Computed values

DFT (PBEsol) gives KAgO2 (space group P2/m) an incompressibility of 51 GPa.